Computed values

DFT (PBEsol) predicts that Ag2SSeSr2Te4Y2 (Amm2) has a hole effective mass (harmonic mean over directions) of 0.280 m0.
DFT (r2SCAN) gives Mg2SnSiN4 (Pm) (2 + 2 superlattice) (remark: doubtful) a hole effective mass (harmonic mean over directions) of 1.054 m0.
hybrid DFT (HSE06) predicts that Mg3ZnS2Te2 (Pmm2) (remark: doubtful) has a hole effective mass (harmonic mean over directions) of 0.559 m0.
DFT (r2SCAN) gives CdS3Se3Zn5 (R3) (2/2 superlattice) a hole effective mass (harmonic mean over directions) of 0.396 m0.
DFT (PBEsol) gives Ca2CdZnSe2S2 (Pm) (2 + 2 superlattice) a hole effective mass (harmonic mean over directions) of 1.669 m0.
PBEsol+D3(BJ) gives BiCsTe2 (R3m) (remark: doubtful) a hole effective mass (harmonic mean over directions) of 1.615 m0.
DFT (PBEsol) predicts that YBiO4 (C2/c) has a hole effective mass (harmonic mean over directions) of 2.779 m0, a Voigt–Reuss–Hill shear modulus of 59.06 GPa, a Hill-averaged Young's modulus of 154.8 GPa, a max. Γ phonon freq. (computed cell) of 615.3 cm⁻¹, a ν_VRH of 0.310 and a longitudinal wave velocity of the polycrystalline aggregate of 5.292 km s⁻¹.
AM05 gives Cs2CAs2 (C2/m) (remark: doubtful) a hole effective mass (harmonic mean over directions) of 1.404 m0.
DFT (PBEsol) gives LaBrClI (Pm) (1 + 1 superlattice) a hole effective mass (harmonic mean over directions) of 0.953 m0, a Voigt–Reuss–Hill shear modulus of 16.10 GPa, a Hill-averaged Young's modulus of 41.01 GPa, a max. Γ phonon freq. (computed cell) of 210.4 cm⁻¹, a ν_VRH of 0.274 and a longitudinal wave velocity of the polycrystalline aggregate of 3.166 km s⁻¹.
DFT (r2SCAN) gives AlRbS2 (Ama2) (remark: doubtful) a hole effective mass (harmonic mean over directions) of 2.482 m0.
DFT (PBEsol) gives GdLaO8Ta2 (P2) (1/1 superlattice) a hole effective mass (harmonic mean over directions) of 1.984 m0 and a highest spin magnetic moment among all atomic sites of 6.785 μB.
DFT (r2SCAN) gives Ba2GaNbO6 (Fm-3m) (remark: doubtful) a hole effective mass (harmonic mean over directions) of 1.318 m0.